First-principles data

Crystal & Symmetry & Theory & Result \\
\hline
TcY$_{6}$O$_{12}$ & R-3, #148 & HSE06 & calculated E$_{g}$^dir 1.64 eV \\
C18H16O4S2 & P-1 & HSE06 & calculated E$_{g}$^dir 1.75 eV; calculated SOC-corrected band gap 1.63 eV \\
Mo$_{2}$ZnBaO$_{8}$ & P-3m1, #164 & HSE06 & calculated E$_{g}$^dir 5.77 eV; calculated SOC-corrected band gap 5.73 eV \\
K3CeCl6 & R-3 & HSE06 & calculated E$_{g}$^dir 4.87 eV \\
GaAuS$_{2}$ & Pc, #7 & HSE06 & calculated E$_{g}$^dir 2.03 eV; calculated SOC-corrected band gap 1.92 eV; calculated minimum direct band gap with spin-orbit coupling 1.99 eV \\
NaTeO$_{2}$Cl & P2$_{1}$/m, #11 & HSE06 & calculated E$_{g}$^dir 4.67 eV; calculated SOC-corrected band gap 4.24 eV; calculated minimum direct band gap with spin-orbit coupling 4.61 eV \\
C$_{13}$H$_{14}$O$_{5}$ & P2$_{1}$, #4 & HSE06 & calculated E$_{g}$^dir 5.36 eV; calculated SOC-corrected band gap 5.28 eV \\
TlRbH$_{2}$Cl$_{4}$ & I422, #97 & HSE06 & calculated E$_{g}$^dir 5.26 eV; calculated SOC-corrected band gap 4.51 eV; calculated minimum direct band gap with spin-orbit coupling 4.66 eV \\